When a Ga atom (bonded to 3 N at 1.89 to 1.90 Å; 2.1 Å from the defect's centre; 0.9 Å into the GaN from the interface at the Ga face (0001) of GaN) at an N vacancy with added H (charge +2; 1.4 Å into the GaN from the interface at the Ga face (0001) of GaN) in a stack of epitaxial Al0.25Ga0.75N constrained to the in-plane lattice of its GaN(0001) substrate is calculated with r2SCAN ΔSCF on HSE06 geometries (remark: atoms' shifts narrowly missed their lab check; one small model of the interface; the alloy is an ordered stand-in; the passivant doesn't stay bonded at the defect), the Ga 2p binding energy shift referenced to the average in the interior of defect-free GaN is 1.38 eV.

We ran LAK ΔSCF on r2SCAN geometries on a Ga atom (with a share of the trapped electrons; neighbours O at 1.87, 1.91 and 1.91 Å; nearest metal Ga at 2.49 Å; 1.65 Å from the defect) at an O vacancy holding one H (charge -1; as H on metal; the missing O was bonded to 3 Ga; nearest metals Ga at 1.4 Å, Ga at 1.7 Å, Ga at 2.1 Å, Ga at 3.1 Å and Ga at 3.5 Å) in amorphous Ga2O3 (remark: not checked against measurements; a learned potential made the glass; metals trap two of the electrons; without the cell's charged background, about 0.2 eV higher per unit of positive charge) and found that its ΔBE(Ga 2p) relative to the Ga mean in the defect-free film is -0.73 eV.

We ran r2SCAN ΔSCF on HSE06 geometries on a Ga atom (bonded to 2 O at 1.81 to 1.85 Å, 1 N at 2.20 Å and 1 Si at 2.48 Å; 1.3 Å from the defect's centre; 1.4 Å into the amorphous SiO2 from the interface at the N face (000-1) of GaN) at an O vacancy (charge 0; 1.7 Å into the amorphous SiO2 from the interface at the N face (000-1) of GaN) in a stack of SiO2 on polar GaN surfaces (remark: atoms' shifts narrowly missed their lab check; one small model of the interface; includes this model's interface dipole) and found that its Ga 2p binding energy shift referenced to the average in the interior of defect-free GaN is -0.23 eV.

We ran LAK ΔSCF on r2SCAN geometries on a Ga atom (neighbours O at 1.87, 1.93, 1.94 and 1.95 Å; H at 1.78 Å; nearest metal Ga at 3.02 Å; 1.78 Å from the defect) at an O vacancy holding two H (charge 0; as two H on metals; the missing O was bonded to 2 In, 1 Ga and 1 Zn; nearest metals Zn at 1.7 Å, Ga at 2.0 Å, In at 2.8 Å, In at 2.8 Å and In at 3.2 Å) in amorphous In-Ga-Zn oxide (In:Ga:Zn = 3:2:1) (remark: not checked against measurements; a learned potential made the glass; includes a lasting rearrangement of the glass) and found that its ΔBE(Ga 2p) relative to the Ga mean in the defect-free film is -0.17 eV.

We ran LAK ΔSCF on r2SCAN geometries on a Ga atom (neighbours O at 1.92, 1.98, 2.00, 2.01 and 2.06 Å; H at 1.64 Å; nearest metal Ga at 2.74 Å; 1.64 Å from the defect) at interstitial H (charge -1; as H on metal; nearest metals Ga at 1.6 Å, Ga at 1.7 Å, Ga at 2.8 Å, Ga at 3.0 Å and Ga at 3.1 Å) in amorphous Ga-Zn-O with Ga:Zn = 5:1 (remark: not checked against measurements; a learned potential made the glass; usually not the lowest form at this charge; without the cell's charged background, about 0.2 eV higher per unit of positive charge) and found that its ΔBE(Ga 2p) relative to the Ga mean in the defect-free film is -0.53 eV.